Relaxed structures from a DFT study of the aqueous cleavage of the Sn-O bond of Sn(OH)3-OSn(OH)3 (a cluster model of SnO2) by F⁻; 4 further explicit waters

They can include metastable forms and fragments. Learned potentials proposed many of the starting structures.

An intermediate (1 F, 14 H, 11 O and 2 Sn atoms, charge -1, singlet), relaxed in B3LYP-D4 in a continuum of water:
28
pbc="F F F"
O -0.433 2.091 -3.235
Sn -0.538 1.256 -1.38
O -0.17 2.898 -0.211
O 1.483 0.817 -1.29
O -0.797 0.098 0.438
Sn 0.143 -1.589 1.32
O -1.59 -2.218 2.166
O 1.283 -3.056 2.131
O 2.039 -0.829 0.521
F 0.548 -0.295 2.858
O -2.562 1.425 -1.495
O -0.122 -2.467 -0.525
O 1.164 2.312 2.131
O -0.688 -0.763 -2.324
H 0.49 2.22 -3.499
H -0.993 3.375 -0.021
H 1.864 -0.128 -0.235
H -2.336 -1.672 1.873
H 0.74 -3.625 2.698
H 2.583 -0.387 1.194
H 0.609 -3.061 -0.753
H 1.809 0.476 -2.138
H 0.929 1.394 2.372
H -2.978 0.987 -0.737
H -1.584 -0.948 -2.651
H 0.667 2.497 1.297
H -1.098 0.699 1.139
H -0.462 -1.507 -1.645

The products' complex (1 F, 14 H, 11 O and 2 Sn atoms, charge -1, singlet), relaxed in B3LYP-D4 in a continuum of water:
28
pbc="F F F"
O 1.508 -0.881 0.746
Sn 1.402 1.147 1.591
O 1.594 0.178 3.372
O 3.419 1.334 1.34
O 0.995 3.003 2.344
Sn -1.679 -1.198 -1.59
O 0.135 -0.019 -2.097
O -2.721 -0.134 -2.989
O -0.761 0.786 1.804
F -3.285 -2.357 -1.122
O -0.614 -2.019 -0.007
O -0.904 -2.555 -2.911
O -2.164 0.266 -0.224
O 0.962 1.639 -0.361
H 1.949 -1.505 1.345
H 1.678 0.828 4.088
H 3.613 1.711 0.468
H 0.899 -0.566 -2.343
H -2.594 -0.533 -3.864
H 0.621 -1.339 0.439
H 1.798 3.547 2.321
H -0.97 0.101 2.46
H -1.318 0.572 0.951
H 0.433 2.451 -0.401
H -1.57 -3.224 -3.13
H -2.509 1.065 -0.649
H -0.38 -2.938 -0.21
H 0.464 0.64 -1.373

The products' complex (1 F, 14 H, 11 O and 2 Sn atoms, charge -1, singlet), relaxed in B3LYP-D4 in a continuum of water:
28
pbc="F F F"
O 1.518 -0.892 0.754
Sn 1.407 1.137 1.599
O 1.586 0.172 3.385
O 3.426 1.319 1.362
O 1.001 2.996 2.345
Sn -1.698 -1.231 -1.554
O 0.103 -0.021 -2.084
O -2.746 -0.22 -2.988
O -0.758 0.78 1.804
F -3.315 -2.335 -0.999
O -0.605 -2.03 0.014
O -0.945 -2.678 -2.787
O -2.165 0.272 -0.225
O 0.976 1.627 -0.354
H 1.962 -1.514 1.353
H 1.675 0.824 4.097
H 3.627 1.687 0.488
H 0.859 -0.568 -2.351
H -2.669 -0.657 -3.85
H 0.632 -1.353 0.449
H 1.807 3.535 2.334
H -0.971 0.097 2.461
H -1.315 0.569 0.951
H 0.464 2.45 -0.397
H -1.44 -2.711 -3.62
H -2.463 1.078 -0.673
H -0.401 -2.963 -0.152
H 0.448 0.631 -1.363

The reactants' complex (1 F, 14 H, 11 O and 2 Sn atoms, charge -1, singlet), relaxed in B3LYP-D4 in a continuum of water:
28
pbc="F F F"
O 0.036 1.846 -3.497
Sn 0.394 1.258 -1.573
O -0.335 2.964 -0.707
O 2.364 1.796 -1.586
O 0.617 0.368 0.356
Sn -0.07 -1.395 1.32
O -1.946 -0.87 0.659
O -0.677 -3.084 2.262
O -0.344 -0.132 3.069
F 0.759 1.891 2.477
O -1.751 0.606 -1.424
O 0.221 -2.42 -0.585
O 1.821 -1.809 1.911
O 0.708 -0.667 -2.279
H -0.234 2.777 -3.51
H 0.384 3.608 -0.613
H -2.519 -1.643 0.535
H -2.353 1.362 -1.327
H -1.632 -3.218 2.165
H -1.281 0.036 3.263
H 0.958 -3.052 -0.561
H 2.784 1.56 -0.745
H 2.434 -1.161 1.532
H -1.898 0.012 -0.601
H 0.25 -0.811 -3.122
H 0.131 0.834 2.886
H 0.747 1.072 1.05
H 0.432 -1.726 -1.355
